Relaxed structures from a DFT study of Ti on Hf's site near the interface of monoclinic HfO2(001) on amorphous SiO2

They can include metastable forms and reference structures, such as a clean host or a free molecule. Learned potentials proposed many of the starting structures, and made any amorphous part.

A periodic cell (Hf99O356Si78Ti, charge -2), relaxed in HSE06:
534
Lattice="11.5873 11.5557 0 -11.3424 11.5557 0 0 0 26.6217" pbc="T T T"
O 0.491 4.043 0.036
O -1.004 1.843 0.103
O 1.035 6.829 0.089
O -3.562 8.853 0.099
O 7.99 8.925 0.146
O -8.07 11.296 0.085
O 3.441 11.302 0.069
O -0.837 13.385 0.129
O 0.687 15.627 0.082
O 3.007 20.182 0.101
O 2.855 8.594 0.175
O 1.302 18.299 0.235
O -5.244 15.422 0.258
O 6.319 15.685 0.318
O -1.84 5.308 0.512
O 0.574 9.39 0.485
O -8.586 13.849 0.516
O 2.928 13.845 0.515
O -1.692 16.889 0.512
O -4.652 17.975 0.507
O 0.72 20.873 0.507
O -3.909 11.821 0.63
Hf 5.648 11.306 0.698
Hf -5.79 11.401 0.674
O 7.545 11.751 0.701
O -6.038 7.007 0.785
Hf -1.467 9.045 0.964
Hf 3.638 18.319 0.983
Hf -1.339 20.574 0.973
Ti 2.857 6.496 1.078
Hf -3.776 16.269 1.142
Hf 0.761 2.235 1.224
Hf 0.921 13.784 1.237
Hf -3.673 4.481 1.261
Hf 9.23 12.327 1.412
Hf -2.277 12.45 1.433
Hf -6.682 14.731 1.398
Hf 4.879 14.726 1.393
Hf 0.206 5.589 1.541
Hf -9.063 10.099 1.556
Hf 2.406 10.062 1.565
Hf 0.239 17.142 1.599
Hf 6.924 7.868 1.696
Hf -4.647 7.986 1.666
O 5.76 9.555 1.777
O -10.158 11.869 1.796
O 1.339 11.887 1.796
O 8.433 14.223 1.827
O -3.068 14.312 1.832
O 3.762 16.432 1.769
O 3.657 4.896 1.894
O -5.626 9.714 1.887
O -0.821 7.381 1.992
O -0.706 18.919 2.034
O -1.367 10.743 2.397
O 10.118 10.675 2.411
O -5.891 13.012 2.373
O 5.614 13.01 2.388
O -3.72 6.17 2.463
O 0.914 3.757 2.556
O -8.175 8.361 2.578
O 1.05 15.33 2.556
O -0.655 1.739 2.747
O 3.201 8.412 2.665
O 8.609 8.641 2.72
O -2.852 8.684 2.709
O 3.925 10.971 2.728
O -3.49 17.671 2.733
O -7.608 10.962 2.786
O -0.517 13.326 2.75
O -5.104 15.642 2.797
O 6.44 15.576 2.836
O 1.841 17.829 2.808
O 1.659 6.315 2.888
O -1.128 5.119 3.235
O 3.676 14.394 3.236
O 1.186 9.75 3.265
O 8.282 12.109 3.315
O -3.218 12.154 3.306
O -7.847 14.37 3.279
O -0.926 16.699 3.299
O 1.368 21.287 3.279
O 5.783 7.471 3.378
O -5.564 7.584 3.502
Hf 0.328 11.561 3.637
Hf -4.184 13.924 3.625
Hf 2.647 4.615 3.706
Hf -1.94 6.969 3.673
Hf -6.621 9.348 3.741
Hf 4.821 9.28 3.68
Hf -11.123 11.559 3.66
Hf 7.272 13.839 3.689
Hf 2.759 16.16 3.688
Hf -1.832 18.506 3.755
Hf -7.355 12.601 4.042
Hf 4.108 12.586 4.021
Hf -0.599 3.37 4.144
Hf -2.797 10.321 4.076
Hf 8.67 10.284 4.096
Hf 1.905 19.487 4.134
Hf -5.135 5.692 4.168
Hf 1.776 7.962 4.158
Hf -0.472 14.908 4.169
Hf -5.012 17.225 4.221
O 6.658 9.982 4.426
O -4.808 10.052 4.449
O -9.403 12.316 4.441
O 2.07 12.33 4.416
O -2.606 3.049 4.509
O -2.475 14.623 4.528
O 4.454 16.947 4.483
O 4.328 5.336 4.569
O -0.245 7.572 4.582
O -0.078 19.116 4.599
O -0.928 10.56 5.049
O -5.474 12.894 5.04
O 5.993 12.853 5.042
O 1.298 3.63 5.127
O -3.244 5.932 5.118
O 10.549 10.546 5.056
O 1.445 15.189 5.114
O -7.81 8.247 5.167
O 3.661 8.23 5.201
O -3.096 17.489 5.242
O -0.313 1.459 5.342
O 4.377 10.698 5.319
O -0.179 13.021 5.346
O 2.065 6.08 5.448
O -2.519 8.394 5.37
O -7.08 10.716 5.355
O -4.724 15.345 5.39
O 6.728 15.324 5.389
O 2.199 17.628 5.42
O -2.372 19.939 5.385
O 1.361 9 5.939
O -3.178 11.299 5.93
O 8.278 11.278 5.924
O -7.743 13.595 5.93
O 3.731 13.59 5.905
O 1.505 20.539 5.93
O -0.965 4.385 5.967
O -0.824 15.919 5.999
O -5.5 6.59 6.055
O 5.961 6.64 6.059
Hf 1.595 1.74 6.28
Hf -2.976 4.061 6.332
Hf -0.62 8.626 6.332
Hf 6.277 10.943 6.261
Hf -5.17 10.979 6.28
Hf 1.73 13.287 6.274
Hf -0.467 20.178 6.345
Hf 3.932 6.353 6.387
Hf -2.844 15.616 6.362
Hf 4.063 17.912 6.368
Hf -8.344 9.66 6.745
Hf 3.122 9.651 6.742
Hf -1.433 11.974 6.705
Hf 10.027 11.97 6.7
Hf -6.017 14.306 6.712
Hf 5.448 14.297 6.71
Hf 0.778 5.063 6.785
Hf -3.756 7.355 6.773
Hf 0.912 16.62 6.791
Hf -3.624 18.897 6.818
O -4.75 9.128 7.098
O 6.728 9.127 7.114
O -9.316 11.448 7.063
O 2.154 11.447 7.053
O -2.361 13.784 7.149
O 9.09 13.785 7.126
O 4.492 16.082 7.14
O 4.394 4.537 7.183
O -0.15 6.859 7.242
O -0.017 18.41 7.253
O 1.657 3.357 7.732
O -0.584 10.283 7.651
O -5.125 12.611 7.666
O 6.335 12.593 7.654
O 1.785 14.909 7.721
O -0.456 21.839 7.652
O -2.89 5.66 7.771
O -7.457 7.961 7.771
O 4.004 7.962 7.797
O -2.755 17.205 7.833
O -6.67 10.526 7.938
O 4.791 10.518 7.922
O 0.106 1.292 7.953
O -2.109 8.197 8.033
O 0.236 12.845 7.953
O -4.309 15.181 8.004
O 7.151 15.18 7.992
O 2.585 17.475 8.044
O -1.974 19.748 8.047
O 2.456 5.914 8.059
O 2.015 9.301 8.516
O -2.513 11.635 8.524
O 8.955 11.637 8.519
O 4.415 13.985 8.542
O 2.138 20.857 8.515
O -0.309 4.708 8.629
O -7.054 13.983 8.55
O -0.166 16.266 8.643
O -4.793 7.038 8.681
O 6.667 7.03 8.699
Hf -5.787 8.809 8.929
Hf 5.674 8.806 8.934
Hf -10.368 11.115 8.871
Hf 1.097 11.109 8.867
Hf -3.423 13.425 8.9
Hf 8.039 13.425 8.889
Hf 3.334 4.204 8.978
Hf 3.453 15.759 8.963
Hf -1.226 6.514 9.057
Hf -1.1 18.064 9.076
Hf 4.836 12.147 9.273
Hf -6.632 12.153 9.285
Hf 0.168 2.894 9.371
Hf -4.357 5.207 9.42
Hf -2.08 9.834 9.351
Hf 9.385 9.835 9.353
Hf 0.291 14.444 9.37
Hf 2.622 19.112 9.447
Hf 2.498 7.554 9.451
Hf -4.23 16.758 9.45
O -4.066 9.538 9.73
O 7.401 9.533 9.735
O -8.627 11.807 9.682
O 2.839 11.808 9.669
O -1.823 2.439 9.87
O 0.531 7.107 9.925
O -1.697 13.993 9.881
O -6.239 16.444 9.883
O 5.225 16.452 9.856
O 0.663 18.664 9.931
O -0.205 10.13 10.206
O 6.716 12.395 10.249
O -0.082 21.687 10.207
O 2.025 3.175 10.322
O -4.751 12.398 10.261
O 2.151 14.73 10.308
O -2.502 5.381 10.402
O -7.036 7.736 10.394
O 4.43 7.736 10.407
O -2.374 16.941 10.438
O 0.472 0.992 10.549
O -6.318 10.225 10.517
O 5.145 10.227 10.509
O 0.597 12.543 10.549
O -3.995 14.844 10.542
O 7.464 14.847 10.526
O 2.836 5.597 10.646
O 2.961 17.15 10.632
O -1.769 7.912 10.733
O -1.64 19.47 10.738
O 2.112 8.836 11.113
O -2.491 10.953 11.14
O 8.973 10.953 11.138
O -7.018 13.174 11.081
O 4.449 13.172 11.064
O 2.24 20.398 11.11
O -0.209 3.871 11.259
O -0.081 15.415 11.265
O -4.747 6.121 11.515
Hf -9.015 12.762 11.528
Hf 2.453 12.761 11.517
O -4.625 17.676 11.535
Hf -2.244 3.63 11.576
Hf 4.713 5.926 11.629
Hf -4.397 10.456 11.599
Hf 7.069 10.451 11.598
Hf -2.115 15.178 11.594
Hf 4.838 17.482 11.612
Hf 0.117 8.252 11.704
Hf 0.247 19.813 11.705
Hf -0.706 11.532 11.825
Hf 10.758 11.534 11.824
Hf -5.207 13.755 11.796
Hf 6.259 13.753 11.78
Hf -7.609 9.468 11.897
Hf 3.854 9.464 11.893
Hf 1.559 4.587 12.031
Hf 1.686 16.143 12.019
Hf -3.052 7.027 12.371
O -3.931 8.758 12.376
O 7.537 8.756 12.378
O -8.433 11.142 12.364
O 3.029 11.141 12.352
Hf -2.92 18.581 12.377
O -6.329 15.407 12.5
O 5.138 15.41 12.477
O 1.458 6.875 12.575
O 1.592 18.43 12.565
O -0.444 9.839 12.712
O -0.322 21.399 12.714
O -1.706 13.197 12.81
O 9.761 13.201 12.799
O 2.669 14.443 12.843
O 2.544 2.887 12.859
O -4.14 12.226 12.885
O 7.327 12.225 12.875
O -7.459 7.716 13.006
O 4 7.721 13.012
O 7.739 14.625 13.035
O -2.111 4.938 13.089
O -6 10.501 13.09
O 5.46 10.502 13.086
O -3.725 14.625 13.05
O -1.982 16.491 13.101
O -0.986 7.071 13.182
O -10.654 12.204 13.153
O 0.808 12.206 13.155
O -0.848 18.624 13.171
O 3.288 5.396 13.272
O 3.419 16.946 13.261
Si -7.341 14.656 13.547
Si 4.127 14.662 13.527
Si 2.713 6.885 13.587
O -6.567 13.148 13.618
O 4.905 13.155 13.594
Si 8.37 13.259 13.636
Si 2.842 18.434 13.581
O 0.477 4.78 13.658
Si -3.096 13.257 13.65
O 0.614 16.336 13.65
Si -0.876 5.581 13.934
Si -0.737 17.137 13.927
Si -6.313 11.597 14.237
Si 5.15 11.608 14.223
O 1.598 9.817 14.269
O 1.718 21.36 14.265
O -3.425 6.912 14.353
O -3.262 18.488 14.367
Si -10.649 11.263 14.455
Si 0.81 11.27 14.46
O 4.032 15.078 15.039
O 2.297 7.4 15.067
O -7.539 11.026 15.081
O -0.693 11.004 15.061
O 10.78 11.009 15.065
O 3.915 11.062 15.068
O -7.434 15.092 15.054
O 2.416 18.943 15.062
O -3.156 13.234 15.275
O 8.315 13.235 15.262
O -5.214 11.796 15.393
O 6.249 11.809 15.38
O -1.053 5.387 15.539
Si 1.613 8.794 15.535
O -0.909 16.947 15.527
Si 1.722 20.334 15.529
O -2.501 9.069 15.555
O 8.945 9.112 15.586
O -9.834 11.941 15.706
O 1.616 11.951 15.715
Si -3.273 7.639 15.76
Si -3.12 19.209 15.778
O 0.175 20.184 15.945
O 0.07 8.641 15.962
Si -1.122 9.752 16.005
Si -0.996 21.319 16.015
Si -4.462 12.933 16.238
Si 7.008 12.941 16.224
Si -8.577 11.099 16.294
Si 2.888 11.124 16.293
O 6.768 7.823 16.441
O -4.725 7.878 16.409
O 6.124 14.299 16.438
O -5.359 14.28 16.456
Si -6.75 15.127 16.5
Si 4.731 15.143 16.475
O -9.027 9.575 16.675
O 2.455 9.596 16.675
O 4.767 5.138 16.829
O 4.883 16.72 16.772
O -2.51 6.835 16.973
O -2.305 18.44 16.979
Si -1.253 5.833 17.074
Si -1.076 17.403 17.058
O -1.263 10.302 17.5
O 10.257 10.313 17.515
O -7.851 14.497 17.487
O 3.648 14.527 17.489
O 0.061 6.606 17.608
O 4.541 7.707 17.614
O -7.955 11.851 17.566
O 3.519 11.88 17.559
O 0.275 18.124 17.579
O -6.906 7.702 17.673
O -4.138 12.322 17.698
O 7.327 12.32 17.681
Si -5.395 8.31 17.795
Si 6.052 8.299 17.788
Si 4.134 6.163 17.918
O -5.155 9.893 17.908
O 6.308 9.884 17.864
Si 4.309 17.697 17.934
O 2.545 6.022 18.027
O 2.732 17.537 18.146
O -1.459 4.649 18.206
O -1.317 16.213 18.17
Si -8.297 13.225 18.356
Si 3.192 13.256 18.352
O 1.473 1.684 18.685
Si -4.435 11.085 18.73
Si 7.024 11.07 18.697
O 1.615 13.293 18.664
Si 1.16 6.386 18.758
Si 1.311 17.922 18.79
Si -1.405 10.587 19.065
Si 10.059 10.577 19.08
O -4.82 7.669 19.182
O 6.56 7.686 19.212
O 4.807 5.719 19.311
O 5.089 17.193 19.252
O -2.997 10.698 19.386
O 8.458 10.672 19.356
O -0.598 11.936 19.409
O 10.836 11.932 19.466
O 1.336 7.723 19.628
O 1.45 19.271 19.645
Si -0.761 4.374 19.677
O 0.644 5.182 19.702
O -7.396 13.279 19.673
O 4.096 13.299 19.671
Si -0.665 15.931 19.655
O 0.737 16.743 19.732
O 5.941 11.393 19.845
Si 0.502 13.038 19.815
Si 0.372 1.46 19.855
O -0.706 9.397 19.914
O -5.512 11.413 19.882
O -0.595 20.939 19.935
O -0.445 2.834 19.995
O -0.343 14.391 19.969
Si -5.338 6.411 20.055
Si 6.026 6.431 20.085
O -4.1 5.43 20.318
O -4.099 16.953 20.255
O 1.829 10.146 20.427
Si 0.742 8.935 20.489
O -9.647 10.127 20.46
Si 0.85 20.475 20.513
Si -6.536 12.367 20.68
Si 4.947 12.36 20.663
O -1.644 16.407 20.843
O -1.681 4.867 20.913
O -10.162 12.553 21.2
O 1.314 12.583 21.157
O -6.028 6.806 21.474
O 5.409 6.825 21.534
O -7.665 11.557 21.549
O 3.804 11.57 21.531
O -5.544 13.34 21.475
O 5.975 13.286 21.474
Si -3.104 16.591 21.478
Si -3.144 5.013 21.552
Si -9.266 11.239 21.592
Si 2.2 11.268 21.554
O 0.574 8.509 22.041
O 5.357 15.741 22.008
O -6.209 15.781 22.077
O 0.678 20.038 22.063
O 7.881 15.149 22.154
O -3.663 15.202 22.152
Si 6.383 14.544 22.38
Si -5.155 14.591 22.399
O -3.107 17.848 22.51
Si 5.153 17.247 22.579
Si 5.017 5.735 22.675
O -3.18 6.208 22.663
O -9.736 10.604 23.023
O 1.699 10.668 22.985
O 3.668 17.354 23.138
O 3.582 5.951 23.322
Si 0.747 9.387 23.39
Si 0.881 20.889 23.425
O -5.456 5.853 23.847
O -0.704 9.838 23.906
O -5.313 13.969 23.892
O 6.207 13.966 23.887
O -5.26 17.391 23.875
Si -3.867 18.172 23.927
Si -4.064 6.626 23.978
O -0.547 21.383 23.96
O -4.354 8.186 24.232
O 7.21 8.157 24.291
O -1.213 12.267 24.333
O 10.259 12.267 24.325
O -0.226 2.989 24.395
O 1.716 4.709 24.403
O 1.927 16.037 24.384
O -3.199 10.421 24.47
O 8.3 10.429 24.5
O -0.158 14.561 24.455
O 1.388 8.519 24.578
O -7.884 12.97 24.552
O 3.668 12.99 24.595
Si 3.385 16.666 24.593
O 1.473 19.962 24.602
Si 3.229 5.168 24.716
O -0.763 5.508 24.751
Si -1.672 10.773 24.788
Si 9.824 10.781 24.812
O -0.42 17.135 24.795
Si -6.573 13.929 24.888
Si 4.973 13.945 24.918
O -7.208 15.393 24.892
O 4.377 15.434 24.948
O -2.973 17.46 25.048
Si 0.323 4.363 25.061
Si 0.523 15.883 25.094
Si -0.383 1.631 25.214
Si -0.261 13.173 25.228
O -3.314 6.035 25.278
Si -4.201 9.428 25.284
Si 7.321 9.418 25.322
O -5.537 10.206 25.695
O 5.963 10.186 25.689
O -10.238 12.64 25.696
O 1.256 12.655 25.669
O 3.542 17.72 25.742
Si -1.565 17.767 25.745
Si -1.78 6.23 25.777
O 3.474 6.028 26.002
O -1.387 7.756 25.988
Si -8.59 12.642 25.981
Si 2.893 12.646 25.983
O -1.189 19.294 26.002
Si 1.393 8.308 26.175
Si 1.508 19.77 26.204
O -6.246 13.248 26.336
O -1.516 10.761 26.393
O 9.995 10.786 26.426
O 5.363 13.342 26.383
